Simulation summary

With r2SCAN+rVV10 with HSE06 band edges, we obtain for Y$_{2}$Ti$_{2}$O$_{7}$(110) deposited on Ge(110) a VBM of Y$_{2}$Ti$_{2}$O$_{7}$ relative to Ge of -3.68 eV and a CBM of Y$_{2}$Ti$_{2}$O$_{7}$ relative to Ge of 0.151 eV.

With r2SCAN+rVV10, we obtain for F-43m BP(110) on P63/m Si3N4(10-10) a work of separation of 2.24 J/m^2, a shortest nearest-neighbor distance across the interface of 1.55 Å and an interface dipole Δ of -0.0655 eV.

With r2SCAN+rVV10, we obtain for SrTiN$_{2}$(001) on CsHgF$_{3}$(110) a work of separation of 1.23 J/m^2, a shortest nearest-neighbor distance across the interface of 2.32 Å and an interface dipole Δ of -2.53 eV.

With r2SCAN+rVV10 with HSE06 band edges, we obtain for KLuS$_{2}$(10$\bar{1}$4) deposited on RbLuS$_{2}$(10$\bar{1}$4) a VBM of KLuS$_{2}$ relative to RbLuS$_{2}$ of -0.135 eV and a CBM of KLuS$_{2}$ relative to RbLuS$_{2}$ of -0.0855 eV.

Calculations on Ga$_{2}$CaSb$_{2}$O$_{7}$ [R32] with HSE06 with spin-orbit coupling where it matters, at 300 K yield a conduction-band DOS effective mass from HSE06 of 3.40 m_0.

With r2SCAN+rVV10 with HSE06 band edges, we obtain for K$_{3}$As(10$\bar{1}$0) with a Ta$_{2}$C(01$\bar{1}$1) overlayer, fit 2 (remark: this method failed a lab check: a barrier's change between two metals on one substrate) an n-type Schottky barrier of -0.224 eV and a p-type Schottky barrier of 0.953 eV.

With r2SCAN+rVV10, we obtain for Fm-3m Ag(111) on Fm-3m ZrO2(110), fit 2 a shortest nearest-neighbor distance across the interface of 2.42 Å and an interface dipole Δ of 1.04 eV.

With r2SCAN+rVV10 with HSE06 band edges, we obtain for Ca$_{5}$P$_{3}$O$_{12}$F(0001) with a ScRh$_{3}$(111) overlayer (remark: this method failed a lab check: a barrier's change between two metals on one substrate) an n-type Schottky barrier of 3.31 eV and a p-type Schottky barrier of 4.24 eV.

Calculations on Mg$_{2}$Sn(110) deposited on SnO$_{2}$(100), fit 2 with r2SCAN+rVV10 with HSE06 band edges yield a VBM of Mg$_{2}$Sn relative to SnO$_{2}$ of 3.49 eV and a CBM of Mg$_{2}$Sn relative to SnO$_{2}$ of 0.677 eV.

Calculations on Al(111) on RbTbSe$_{2}$(0001) with r2SCAN+rVV10 (remark: this method failed a lab check: work of separation) yield a work of separation of 0.266 J/m^2.

With HSE06 + spin-orbit coupling, we obtain for the junction between Ga0.8125Al0.1875N and In0.125Al0.75Ga0.125N, pseudomorphic on Ga0.8125Al0.1875N(0001) (remark: this method failed a lab check: barrier for holes) a VBM of Ga0.8125Al0.1875N relative to In0.125Al0.75Ga0.125N of 0.221 eV.

Calculations on Pm-3m RuAl(100) on Cmce LaOS(110), fit 2 with r2SCAN+rVV10 with HSE06 band edges (remark: this method failed a lab check: a barrier's change between two metals on one substrate) yield an n-type Schottky barrier of 1.40 eV and a p-type Schottky barrier of 1.12 eV.